Calculated properties

According to r2SCAN-D4//ωB97X-D3(BJ), gas-phase negative ion formation via e⁻ + OsF$_{5}$ → OsF$_{4}$ + F⁻ (remark: not checked against measurements; a ground state's spin is unsure) has a thermochemical threshold E$_{th}$(0 K) of 0.21 eV.
At the CCSD(T)//ωB97X-D3(BJ) level, the electron-induced fragmentation of gas-phase BiH into H⁺, a neutral bismuth atom and 2 outgoing electrons (remark: not checked against measurements) shows a thermochemical threshold E$_{th}$(0 K) of 15.72 eV.
According to PBE0-D3(BJ)//ωB97X-D3(BJ), the gas-phase dissociative electron attachment e⁻ + ZrMeF → ZrF⁻ + CH3 (remark: not checked against measurements; a ground state's spin is unsure) has a thermochemical threshold E$_{th}$(0 K) of 2.18 eV.
At the ωB97M-V//ωB97X-D3(BJ) level, the gas-phase dissociative electron attachment e⁻ + Ag(PMe3) → Ag⁻ + PMe3 (remark: not checked against measurements) shows a thermochemical threshold E$_{th}$(0 K) of -0.63 eV.
At the r2SCAN-D4//ωB97X-D3(BJ) level, the gas-phase dissociative ionization e⁻ + Mn(OAc) → Mn + OAc⁺ (rearranged) + 2 e⁻ (remark: not checked against measurements) shows a thermochemical threshold E$_{th}$(0 K) of 11.94 eV.
At the CCSD(T)//ωB97X-D3(BJ) level, O⁻ formation via the gas-phase ion-pair process ReO + e → O⁻ + Re⁺ + e (remark: not checked against measurements; some of this molecule's thresholds have a large triples correction; a ground state's spin is unsure; lacks the spin-orbit correction) shows a thermochemical threshold E$_{th}$(0 K) of 11.17 eV.
According to r2SCAN-D4//ωB97X-D3(BJ), gas-phase negative ion formation via e⁻ + AsH$_{2}$I → AsH$_{2}$ + I⁻ (remark: not checked against measurements) has a thermochemical threshold E$_{th}$(0 K) of -0.96 eV.
According to PBE0-D3(BJ)//ωB97X-D3(BJ), the gas-phase dissociative electron attachment e⁻ + PH2I → PH2⁻ + I (remark: not checked against measurements) has a thermochemical threshold E$_{th}$(0 K) of 1.03 eV.
According to r2SCAN-D4//ωB97X-D3(BJ), Br atom elimination from ReO$_{3}$Br upon gas-phase electron capture to leave the ReO$_{3}$⁻ anion (remark: not checked against measurements) has a thermochemical threshold E$_{th}$(0 K) of 0.58 eV.
At the PBE0-D3(BJ)//ωB97X-D3(BJ) level, the gas-phase dissociative ionization e⁻ + AlMeCl → AlMe⁺ + Cl + 2 e⁻ (remark: not checked against measurements) shows a thermochemical threshold E$_{th}$(0 K) of 11.38 eV.
At the ωB97M-V//ωB97X-D3(BJ) level, the gas-phase dissociative electron attachment e⁻ + GaCl2(OPh) → GaCl(OPh)⁻ + Cl (remark: not checked against measurements) shows a thermochemical threshold E$_{th}$(0 K) of 1.04 eV.
According to r2SCAN-D4//ωB97X-D3(BJ), the gas-phase dissociative ionization e⁻ + AlMe2(AsH3) → AlMe2 + AsH3⁺ + 2 e⁻ (remark: not checked against measurements) has a thermochemical threshold E$_{th}$(0 K) of 10.09 eV.
According to r2SCAN-D4//ωB97X-D3(BJ), the gas-phase dissociative electron attachment e⁻ + SnCl2(NCMe) → SnCl(NCMe) + Cl⁻ (NCMe: acetonitrile) (remark: not checked against measurements) has a thermochemical threshold E$_{th}$(0 K) of 0.50 eV.
According to r2SCAN-D4//ωB97X-D3(BJ), the gas-phase dissociative ionization e⁻ + InH(NEtMe) → InH + NEtMe⁺ (rearranged) + 2 e⁻ (remark: not checked against measurements) has a thermochemical threshold E$_{th}$(0 K) of 6.47 eV.
According to r2SCAN-D4//ωB97X-D3(BJ), the gas-phase dissociative ionization e⁻ + ZnEt(nBu) → ZnEt⁺ + nBu + 2 e⁻ (remark: not checked against measurements) has a thermochemical threshold E$_{th}$(0 K) of 9.72 eV.
At the r2SCAN-D4//ωB97X-D3(BJ) level, the gas-phase dissociative electron attachment e⁻ + SiH3(iPr-amd) → SiH2(iPr-amd) + H⁻ (iPr-amd: N,N'-diisopropylacetamidinato) (remark: not checked against measurements) shows a thermochemical threshold E$_{th}$(0 K) of 2.88 eV.